Simulation summary

1. Cd₂ZnF₆ in Immm, #71, at p = 6 GPa: rev-vdW-DF2 m_e* 0.38 mₑ
2. Pb₂ZrTiO₆ in P4mm, #99, (100) biaxial strain, ε = -2%: GLLB-SC (remark: doubtful) m_e* 0.46 mₑ
3. Ca₂PBr in P-6m2, #187: DFT (r2SCAN) m_e* 0.32 mₑ
4. Sr₂CaSn₃O₉ in P4/mmm, #123, at p = 4.5 GPa: DFT (r2SCAN) m_e* 0.25 mₑ
5. SnSi₃O₈ in Imm2, #44: DFT (PBE) m_e* 0.35 mₑ
6. Ge₃SSeTe in Cm, #8: revPBE m_e* 0.20 mₑ
7. In₃BP₂As₂ in Pmm2, #25: LAK m_e* 0.09 mₑ
8. Li₂TaNbO₆ in R3, #146, [11-20]–[0001] shear strain: +2.25%: DFT (PBE) m_e* 1.13 mₑ
9. Ta₂O₅ in Pmm2, #25, (001) biaxial strain, ε = +3.6%: PW91 m_e* 0.54 mₑ
10. InAlO₃ in R3m, #160: DFT (LDA) m_e* 0.17 mₑ
11. PbCdSeTe in P3m1: DFT (PBE) m_e* 0.17 mₑ
12. Mg₂ZnO₃ in P3m1, #156, (0001) biaxial strain, ε = -2.4%: DFT (r2SCAN) m_e* 0.34 mₑ
13. In₂AlN₃ in Cmc2₁, #36: PW91 m_e* 0.12 mₑ
14. HInO₂ in Pmn2₁, #31, (001) biaxial strain, ε = -3.6%: DFT (PBEsol) m_e* 0.24 mₑ
15. YCuOS in P-6m2: DFT (PBEsol) (remark: doubtful) m_e* 0.89 mₑ
16. beta-Li2SO4 in P21/c, -2.25% uniaxial strain along [010]: r²SCAN+D3(BJ) m_e* 0.63 mₑ
17. Hf2SnGeO8 in Cmmm, +1.5% biaxial strain in the (010) plane: DFT (PBEsol) m_e* 0.31 mₑ
18. Li₃Bi₂PS₆ in P-3m1, #164: DFT (PBE) m_e* 0.25 mₑ
19. CsNaF2 in R-3m, +0.5% biaxial strain in the (0001) plane: DFT (PBEsol) m_e* 0.44 mₑ
20. SnMgSiGeN₄ in Cm, #8, +2% biaxial (001) strain at constant perpendicular cell length: DFT (PBEsol) m_e* 0.59 mₑ
21. In₄GaYN₆ in Cm, #8: DFT (PBEsol) m_e* 0.11 mₑ
22. CsCu₃S₂ in P-3m1, #164, under uniaxial strain of -4.5% in the [1-100] direction, other dimensions fixed: WC (remark: doubtful) m_e* 0.47 mₑ
23. orthorhombic MgSiN₂ in Pna2₁, #33, (001) biaxial strain, ε = +0.8%: PBEsol+D3 m_e* 0.33 mₑ
24. BaSrTi₂O₆ in R3m, #160: optB88-vdW m_e* 1.16 mₑ
25. Pb₃ZrTi₂O₉ in P4mm, #99: DFT (PBEsol) m_e* 0.80 mₑ
26. BaMgS₂ in R-3m, #166: PW91 m_e* 0.45 mₑ
27. ZnSiN₂ in R-3m, #166: PBE+D3(BJ) m_e* 0.43 mₑ
28. LuAgV4O12 in P-1: r²SCAN+D3(BJ) (remark: doubtful) m_e* 2.57 mₑ
29. 24R-SiC in R3m, +3% biaxial strain in the (0001) plane: optB88-vdW m_e* 0.42 mₑ; vs expt.: unstrained SiC (phase not stated): electron mass 0.6 m_e
30. TlGa₃AlP₅ in R3m, #160: DFT (PBEsol) m_e* 0.09 mₑ
31. Ca₂TiSiO₆ in P4/mmm, #123, ε_[110] = +0.5%, uniaxial: LAK (remark: doubtful) m_e* 0.63 mₑ
32. Mg₄ZnS₅ in I4/m, #87: DFT (PBE) m_e* 0.40 mₑ